DFT results

When hexagonal Co6ScGe6 (P-62m) is calculated with r²SCAN (remark: metallic, and in good metals electrons carry most of the heat), the bulk over shear modulus is 1.60, the longitudinal sound speed is 6.17 km/s, the transverse sound speed is 3.60 km/s, the mean sound speed is 4.00 km/s, the Debye temperature is 508 K and the minimum lattice thermal conductivity is 1.4 W/(m K). We ran r²SCAN on monoclinic lanthanum chloride molybdate (LaMoO4Cl) (C2/m) and found that its mean electron effective mass is 1.70 electron masses. We ran r²SCAN on tetragonal Zn3Rh12Cr (P4/mmm) and found that its electrons per atom (filled shells, Cr 3d) is 4.9, its band centre from the Fermi level (filled shells, Cr 3d) is -2.38 eV, its electrons per atom (filled shells, Rh 4d) is 8.3, its band centre from the Fermi level (filled shells, Rh 4d) is -2.69 eV, its electrons per atom (filled shells, Zn 3d) is 10 and its band centre from the Fermi level (filled shells, Zn 3d) is -7.10 eV. We ran r2SCAN+rVV10 on monoclinic C8H10Cl2MnN4O2 (C2/c) and found that its electron density of states mass is 5.2 m_e, its effective density of conduction states at 300 K is 3e+20 per cm³, its distance to the next conduction band of its spin is 0.07 eV, its hole density of states mass is 19 m_e, its effective density of valence states at 300 K is 2e+21 per cm³ and its distance to the next valence band of its spin is 0.13 eV. We ran r2SCAN+rVV10 on tetragonal ordered MgTe0.5S0.5 (I-42d) and found that its hydrostatic bulk modulus is 48.7 GPa. We ran r²SCAN on La4Zn2InAl (R-3m) and found that its permittivity at 633 nm (ε1) is -1.9 and its permittivity at 633 nm (ε2) is 24. When Cd2ClF3 (Cmcm) is calculated with r²SCAN, the distance to the next valence band is 0.00 eV. We ran r²SCAN on Ba3LaY2Cu6O14 (Fmm2) and found that its formation energy is -2.16 eV per atom.